gaseous IrI4⁻, triplet, anion of: iridium tetraiodide
functional: ωB97X-D3(BJ)
remark: a ground state's spin is unsure
Ir-I distance (center to ligand): 2.564 Å
smallest I-Ir-I angle: 93 degrees
largest I-Ir-I angle: 152 degrees

monoclinic HfO₂ (P2₁/c, no. 14), Ca on the Hf site, charge-state-specific ground-state geometry
functional: DD-r2SCAN
remark: not checked against measurements
lowest principal value of the elastic dipole (positive if it expands the crystal) (charge -2, Fermi level at the valence band top): 8.1 eV
middle principal value of the elastic dipole (positive if it expands the crystal) (charge -2, Fermi level at the valence band top): 10.1 eV
highest principal value of the elastic dipole (positive if it expands the crystal) (charge -2, Fermi level at the valence band top): 19.0 eV

neutral Si–N hydrolysis of Si(NH₂)F₂-NHSiH₃ (Si3N4 cluster model) in water, in neat water with 3 additional explicit waters, associative route
functional: LC-ωPBE-D3(BJ)/SMD//B3LYP-D4
remark: this method missed its lab check; the change with temperature is unreliable; probably overstates the barrier, as another protonated group would leave first; another path, with a much lower barrier, may be taken instead; ωB97M-V's Si-N barriers are far below those from measured etch rates
log10 of the Eyring rate per bond in s⁻¹ (80 °C, in pure water): 4.8
log10 of the Eyring rate per bond in s⁻¹ (160 °C, in pure water): 5.5

PCl3 adsorbed on bare Si(100), with buckled dimers (p(2×2)), coverage 0.85 per nm², reacted: split into P (on Si) and 3 × Cl (on Si), 3 P-Cl bonds opened
functional: ωB97M-V//r2SCAN+rVV10
remark: the same calculation in r2SCAN+rVV10 missed its lab check; other products may be lower
reactive adsorption energy from the gas (negative if exothermic): -5.53 eV

gaseous PH2(SH), name: (sulfanyl)phosphine
functional: ωB97X-D3(BJ)
Hirshfeld charge on the P atom: 0.05 e
Hirshfeld charge on each lone H on the central P: 0.00 e
Hirshfeld charge on the sulfanyl ligand: -0.05 e

IrIn₃ (P4₂/mnm, no. 136), r2SCAN-relaxed structure
functional: r2SCAN meta-GGA
mean Fermi velocity: 4.68 ×10⁵ m/s

clean Cu(111) surface, tetrakis(dimethylamido)hafnium adsorbed on a full inhibitor layer of acetylacetone (enol) (bound by Hacac → C5H7O2* + ½ H2; 2.7 per nm²), 1.48 nm² surface unit cell
functional: transition-state theory on optB88-vdW//r2SCAN+rVV10
remark: not checked against measurements; includes a rearrangement of the surface; the inhibitors move aside, over an unknown barrier; with estimated vibrations
Arrhenius activation energy of molecular desorption (250 °C): 1.48 eV
log10 of the rate constant of molecular desorption in s⁻¹ (150 °C): 4.6
log10 of the rate constant of molecular desorption in s⁻¹ (250 °C): 8.0
log10 of the rate constant of molecular desorption in s⁻¹ (350 °C): 10.3

Ta (Im3̄m, no. 229), Mg on Ta's site at the coherent twin boundary on (112), laterally displaced from the ideal structure
functional: RPBE on r2SCAN geometries
remark: not checked against measurements; the reference site may not be converged
segregation energy (on the site nearest the fault plane, negative if bound): -0.086 eV

amorphous indium gallium zinc oxide with an atomic ratio of In:Ga:Zn = 10:1:1, O atom (bonded to 3 In and 1 Zn; 3.26 Å from the defect) at interstitial H (charge -1; as a hydroxyl; nearest metals In at 2.6 Å, Ga at 2.7 Å, In at 2.7 Å, In at 3.1 Å and Zn at 3.2 Å)
functional: LAK on r2SCAN geometries
remark: such values missed their lab check; a learned potential made the glass; metals trap two of the electrons, and in HSE06 such forms are almost never as stable as charge +1; includes a lasting rearrangement of the glass
quadrupole coupling C_Q of ¹⁷O: 1.63 MHz

amorphous indium gallium zinc oxide with an atomic ratio of In:Ga:Zn = 2:1:2, O atom (bonded to 2 Ga and 2 Zn; to 2 Ga and 1 Zn without the defect; 3.73 Å from the defect) at interstitial H (charge -1; as H on metal; nearest metals Ga at 1.7 Å, Ga at 1.8 Å, In at 2.7 Å, Zn at 3.0 Å and Ga at 3.3 Å)
functional: r2SCAN meta-GGA
remark: such values missed their lab check; a learned potential made the glass; usually not the lowest form at this charge
quadrupole coupling C_Q of ¹⁷O: -3.49 MHz
field-gradient asymmetry η: 0.52

H loss from CH₃CCHCCH₃* to give CH₃CCHCCH₂* and H* on the Al-terminated (001) facet of θ-CuAl₂ already covered by 10.9 O adatoms per nm², 1.46 nm² surface supercell
functional: RPBE//rev-vdW-DF2
remark: the surface itself rearranges; the layer rearranges into a higher form than its reference, and a lower one may exist; the layer has a lower arrangement that the search missed; the barrier may be too high, as the path starts above the reactants' lowest state; may include a further rebuilding of the surface
reverse activation barrier from the separately adsorbed products: 2.31 eV

intermediate in the aqueous cleavage of the Ge-H bond of Ge(OH)3-H by HF, 3 further explicit waters, etchant at 1 mol/L, associative path; at this point: adduct
functional: B3LYP-D4/C-PCM
Ge-H distance (bond to the leaving group): 1.531 Å
Ge-F distance (new bond): 1.931 Å
angle between the new bond and the bond to the leaving group: 89 degrees

N-doped Pca2₁ HfO₂ with N substituting on 6.25% of the anion sublattice and compensating O vacancies on 3.12% of O sites, crossing pathway (O through the cation planes, via Pbcm), uniform ferroelectric switching in a Hf₃₂O₅₈N₄ supercell at zero stress
functional: r2SCAN+rVV10
remark: this method missed its lab check; real films switch at far lower fields
intrinsic coercive field from the path's steepest slope (forward): 23.1 MV/cm
intrinsic coercive field from the path's steepest slope (backward): 19.8 MV/cm

water interstitial (H2O or 2 OH) in a-InGaZnO₄ (low density, 4.75 g cm⁻³), at a site beside a void where it rests at charge 0 as two hydroxyls, with O bonded to Zn at 2.03 Å, Zn at 2.07 Å, In at 2.20 Å, and O bonded to Zn at 1.95 Å, In at 2.19 Å, Fermi level at the conduction band minimum, against water vapour
functional: HISS
remark: a learned potential made the glass; not checked against measurements, and a related check on crystals missed; without dispersion; one site in one model; includes a lasting rearrangement of the glass
formation energy (charge 0): -1.46 eV

O vacancy near the interfaces of HfO₂ over SiO₂ on Si(110), 1.2 Å into the amorphous SiO2 from interface 1, the upper (110) face of Si against SiO2, total charge 0, reaction: Si-Si + H2 → Si-H + H-Si
functional: r2SCAN + harmonic transition-state theory
remark: one path at one site in one model; only H's modes are counted; no tunnelling; not checked against measurements
kinetic isotope effect on the forward rate, hydrogen over deuterium (at 125 °C): 2.3
kinetic isotope effect on the forward rate, hydrogen over deuterium (at 400 °C): 2.1
kinetic isotope effect on the reverse rate, hydrogen over deuterium (at 125 °C): 2.4
kinetic isotope effect on the reverse rate, hydrogen over deuterium (at 400 °C): 1.8

the reaction CH3NCH* → CH3N* + CH* on N/Ti-terminated TiN(100)
functional: harmonic transition-state theory on rev-vdW-DF2
remark: this method missed its lab check on barriers
log10 of the forward rate constant in s⁻¹ (200 °C): -4.2
log10 of the forward rate constant in s⁻¹ (300 °C): -1.2
log10 of the forward rate constant in s⁻¹ (400 °C): 0.9
log10 of the backward rate constant in s⁻¹ (300 °C, per site at unit coverages): 7.9